First-principles data

Mn4N (tetramanganese nitride) (Pm-3m), substitutional O on the N site (ON), 25% O-doped
functional: optB88-vdW
remark: doubtful
density of states within about 0.4 eV of the Fermi level: 1.004 states/eV per atom
spin polarisation near the Fermi level: 32.62 %
net spin moment of the cell: 6.503 μB
largest spin moment on one atom: 3.082 μB

TiTaSi2 (Immm), under +1% of biaxial strain in the (010) plane (on the ordered crystal's own axes)
functional: GGA-PBE
density of states within about 0.4 eV of the Fermi level: 0.519 states/eV per atom

Si4C3Ge (P-43m), neutral Si self-interstitial (Si_i), 64-atom supercell
functional: AM05
density of states within about 0.4 eV of the Fermi level: 0.089 states/eV per atom

TaWO4 (tantalum tungsten oxide) (Cmmm)
functional: rVV10
density of states within about 0.4 eV of the Fermi level: 0.423 states/eV per atom

SnSiGe2 (P3m1), substitutional Ta on the Sn site (TaSn), substitution level 1/9
functional: GGA-PBE
density of states within about 0.4 eV of the Fermi level: 0.182 states/eV per atom

B3InP2As2 (P1)
functional: GGA-PBE
remark: doubtful: the average over energy may be far from the value at the Fermi level itself, and can even change the other way
density of states within about 0.4 eV of the Fermi level: 0.121 states/eV per atom

Li2AuP (lithium gold phosphide) (P6_3/mmc), substitutional Mg on the Au site (MgAu), 25% Mg-doped
functional: PW91
density of states within about 0.4 eV of the Fermi level: 0.140 states/eV per atom

NbTa3Se8 (C2/m)
functional: r²SCAN
density of states within about 0.4 eV of the Fermi level: 0.582 states/eV per atom

ThTiB4 (thorium titanium boride) (Cmmm), neutral Ti vacancy defect (VTi), 24-atom supercell
functional: r²SCAN+SOC
density of states within about 0.4 eV of the Fermi level: 0.316 states/eV per atom

CoNi3Si4 (cobalt nickel silicide) (Pm), substitutional Al on the Ni site (AlNi) (site 2 of 3), (100) biaxial strain ε_∥ = +2% (ordered-cell indexing), 8.33% Al
functional: GGA-PBEsol
density of states within about 0.4 eV of the Fermi level: 0.326 states/eV per atom

LuAu2In (Fm-3m)
functional: WC
density of states within about 0.4 eV of the Fermi level: 0.372 states/eV per atom

Na3AgIn2 intermetallic (Fd-3m), neutral Na-on-In antisite defect (NaIn), 24-atom supercell
functional: GGA-PBE
density of states within about 0.4 eV of the Fermi level: 0.365 states/eV per atom

HfTe2 (hafnium ditelluride) (C2/m)
functional: PBE+D3(BJ)
density of states within about 0.4 eV of the Fermi level: 0.285 states/eV per atom
Drude plasma energy (mean over directions): 2.805 eV
resistivity times mean free path, ρλ (mean over directions): 34.97 10⁻¹⁶ Ω m²

Y2C2IBr, neutral Y vacancy defect (VY) (site 1 of 2) in a sheet, 24-atom supercell
functional: GGA-PBE
density of states within about 0.4 eV of the Fermi level: 0.220 states/eV per atom

MoTiS2Se2 (P-6m2), substitutional Cl on the S site (ClS), substitution level 1/8
functional: optB88-vdW
density of states within about 0.4 eV of the Fermi level: 0.400 states/eV per atom

FePd (iron palladium) (P6_3/mmc), neutral Pd-on-Fe antisite defect (PdFe), 36-atom supercell
functional: GGA-PBEsol
density of states within about 0.4 eV of the Fermi level: 0.895 states/eV per atom
spin polarisation near the Fermi level: -58.42 %
net spin moment of the cell: 54.55 μB
largest spin moment on one atom: 2.909 μB

Pt9GaSn2 intermetallic (P-3m1)
functional: GGA-PBEsol
density of states within about 0.4 eV of the Fermi level: 0.388 states/eV per atom
energy of mixing from Pt3Ga and Pt3Sn in the Pm-3m structure: -2.470 meV/atom

GeSi14C (P3m1), Sn substituting for Ge, 1 in 4
functional: GGA-PBEsol
density of states within about 0.4 eV of the Fermi level: 0.080 states/eV per atom

Hf3CN2 (Immm)
functional: GGA-PBEsol
density of states within about 0.4 eV of the Fermi level: 0.254 states/eV per atom

C49 zirconium disilicide, neutral Zr vacancy defect (VZr), 30-atom supercell
functional: r²SCAN+D3(BJ)-ATM
density of states within about 0.4 eV of the Fermi level: 0.228 states/eV per atom

shandite Sn2Rh3S2
functional: GGA-PBEsol
density of states within about 0.4 eV of the Fermi level: 0.450 states/eV per atom

W2MoN3 (tungsten molybdenum nitride) (Cm)
functional: r²SCAN
density of states within about 0.4 eV of the Fermi level: 0.511 states/eV per atom

Y2Re4Si2BC (C2/m)
functional: GGA-PBEsol
density of states within about 0.4 eV of the Fermi level: 0.470 states/eV per atom

SnGeSi (P3m1), neutral Ge vacancy defect (VGe) (next to 4 Sn), 24-atom supercell
functional: GGA-PBEsol
density of states within about 0.4 eV of the Fermi level: 0.323 states/eV per atom